Computed values

LiCoCl3 (Cmc21), no spin by DFT-LDA (remark: doubtful: it includes the strain energy of another functional's geometry) → energy relative to the ferromagnetic start 603.8 meV per Co atom
CIn2Pb (P6_3/mmc, no. 194) by HSE06 hybrid DFT → density of states within about 0.2 eV of the Fermi level 0.218 states/eV per atom
thortveitite-type lutetium disilicate by SevenNet-0 (machine-learned potential) → bulk modulus 148 GPa
Pt2Si (I4/mmm), -1% uniaxial strain along [110] by rSCAN → density of states within about 0.2 eV of the Fermi level 0.230 states/eV per atom, mean Fermi velocity 11.47 10⁵ m/s
IrRhSr2Zn4 (Amm2, no. 38) by PET-OMAD-S (machine-learned potential) → shear modulus (Hill average) 24.01 GPa, Young's modulus (Hill average) 62.33 GPa, Poisson's ratio (Hill average) 0.298, longitudinal speed of sound in a polycrystal 3.375 km/s, transverse speed of sound in a polycrystal 1.810 km/s, elastic Debye temperature 219.0 K
GeNi4Zn2Zr (P4/mmm, no. 123) by HSE06 hybrid DFT → computed band gap 0.00 eV
TiC (P-6m2), on the lattice of MoC by r2SCAN meta-GGA → density of states within about 0.2 eV of the Fermi level 0.171 states/eV per atom, elastic constant C11 -217.9 GPa, elastic constant C12 835.0 GPa, elastic constant C13 115.0 GPa, elastic constant C33 591.4 GPa, elastic constant C44 -64.82 GPa
AlCaIn2Mn (P4/mmm, no. 123) by r2SCAN meta-GGA (remark: not the ground state; doubtful) → density of states within about 0.2 eV of the Fermi level 0.253 states/eV per atom
Pb2HgS2Cl2 (C2/m) by rev-vdW-DF2 → volume 28.7 Å³/atom
Cu2Mo2Nb3 (R3m, no. 160), under 4.5 GPa by GGA-PBEsol (remark: doubtful: the average over energy may be far from the value at the Fermi level itself, and can even change the other way) → density of states within about 0.2 eV of the Fermi level 1.096 states/eV per atom
O4SeTe (Ima2, no. 46), biaxially strained by -3% in the (100) plane by GGA-PBEsol → computed smallest direct gap 2.689 eV
CaGa3Li (I-4m2, no. 119), keeping the CaZnGa3 lattice by r2SCAN meta-GGA → mean distance to the nearest neighbour 2.655 Å, mean distance from the Li site to its 4 nearest neighbours 2.568 Å
Au2Pd3Y3 (P-62m, no. 189) by r2SCAN meta-GGA → energy of formation -0.95 eV/atom
AsGa3PSb (P3m1, no. 156) by PET-OMat-S (machine-learned potential) → energy of formation -0.24 eV/atom
CrAu2Ni (I-4m2), -3.6% uniaxial strain along [110] by r2SCAN meta-GGA → net moment 0.00 μB/atom
In4Sb3Se (Cmmm, no. 65) by MACE-MPA-0 (machine-learned potential) → energy of formation -0.11 eV/atom